Compound; Symmetry; Case; Method; Remark; γ_surf [J/m²]
MgZrPdZn; F-43m; (110) surface plane, 13.7 Å thick film; r2SCAN+SOC; -; 1.51
CoNi4; I4/m; (001) surface plane, 6.9 Å thick film; DFT (PBEsol); -; 2.72
La2Ni3Si2; C2/m; (001) surface, 5.9 Å film; r2SCAN meta-GGA; -; 1.47
ilmenite ZnSnO3; -; (10-11) surface plane, 17.5 Å thick film; rigid-ion Morse (force field); -; 2.51
Ga4AlAs5; Imm2; (100) surface plane, 6.0 Å thick film; DFT (PBEsol); -; 0.77
Hg2Zn2S3Te; P3m1; (11-20) surface plane, 8.1 Å thick film; r2SCAN+D4; doubtful: it includes the strain energy of another functional's geometry; 0.20
Y3BiTe2; C2/m; (100) surface, 12.3 Å film; r2SCAN meta-GGA; -; 0.42
AgAs2; P2_1/c; (100) surface plane, 11.7 Å thick film; HISS+SOC; doubtful: it includes the strain energy of another functional's geometry; 0.21
Fe2CoNi3; Cmmm; (100) surface plane, 3.5 Å thick film; r2SCAN+rVV10; doubtful: it includes the strain energy of another functional's geometry; 2.83
CoSb2-type IrN2; -; (010) surface plane, 9.8 Å thick film; DFT-LDA; doubtful: it includes the strain energy of another functional's geometry; 2.99
Co2Pt6Ni; Fmmm; (010) surface plane, 16.8 Å thick film; r2SCAN+rVV10; doubtful: it includes the strain energy of another functional's geometry; 2.11
Fr2Na3I5; C2/m; (010) surface plane, 7.4 Å thick film; HSE06 hybrid DFT; doubtful: it includes the strain energy of another functional's geometry; 0.16
La6NSe3S2; C2/m; (010) surface plane, 18.4 Å thick film; r2SCAN+D4+SOC; doubtful: it includes the strain energy of another functional's geometry; 1.04
SrGe2; R-3m; (11-20) surface, 8.2 Å film; PET-OMAD-S (machine-learned potential); -; 0.69
orthorhombic NiGe; Pnma; (001) surface, 11.5 Å film; DFT-LDA; doubtful: it includes the strain energy of another functional's geometry; 1.84
Ti3VC2Sb2; P3m1; (11-20) surface plane, 6.4 Å thick film; PET-OMAD-S (machine-learned potential); -; 2.00
Rb2RuCl4Br2; I4/mmm; (100) surface plane, 3.6 Å thick film; DFT (PBEsol); -; 0.13
Mg2NiSi; P6_3/mmc; (11-20) surface plane, 4.1 Å thick film; r2SCAN meta-GGA; -; 1.14
MgCu4P2; P42/mnm; (001) surface, 3.7 Å film; DFT (PBEsol); -; 0.98
LaScNi2Si2; P-3m1; (11-20) surface plane, 8.2 Å thick film; r2SCAN meta-GGA; -; 1.63
Rh2O3(II); -; (100) surface plane, 14.5 Å thick film; r2SCAN meta-GGA; -; 1.57
CaPt2Ga2; P4/nmm; (100) surface plane, 4.1 Å thick film; PET-MAD-S 1.6 (machine-learned potential); -; 1.02
Ir2Rh; P-3m1; (0001) surface plane, 19.8 Å thick film; DFT-LDA; doubtful: it includes the strain energy of another functional's geometry; 2.85
TiNiGe2; P4/nmm; (100) surface plane, 5.5 Å thick film; HSE06 hybrid DFT; doubtful: it includes the strain energy of another functional's geometry; 1.85